{"compound": "monoclinic CoInCl6", "space_group": "C2, #5", "method": "r²SCAN+U+rVV10 shifted to the HSE06 gap", "refractive index (589 nm, nearly ⊥ ab plane)": 2.02, "refractive index for 589 nm light polarised at an angle of 6° to the a-axis": 2.08, "refractive index n along [010] at λ = 589 nm": 2.08}
{"compound": "hexagonal Zr9Nb4O3", "space_group": "P6_3/mmc, #194", "method": "DFT-r2SCAN", "resistivity × MFP, worst axis [×10⁻¹⁶ Ω m²]": 33.1}
{"compound": "orthorhombic Ag2SnTe2Se", "space_group": "Cmc2_1, #36", "method": "r²SCAN+rVV10 shifted to the HSE06 gap", "calculated absorption edge offset above E_g [eV]": 0.07, "direct absorption onset at α = 10 μm⁻¹ [eV]": 1.27, "absorption coefficient at 589 nm from direct transitions [per μm]": 21, "photovoltaic efficiency limit of a 0.5 μm film from direct optical transitions [%]": 15.8}
{"compound": "monoclinic CsLaGe2O6", "space_group": "C2/c, #15", "method": "r²SCAN shifted to the HSE06 gap", "refractive index in the long-wavelength limit": 1.77, "ε_∞": 3.13, "n(589 nm)": 1.79, "birefringence in the long-wavelength limit": 0.053, "optical anisotropy Δn (589 nm)": 0.057, "V-number": 47}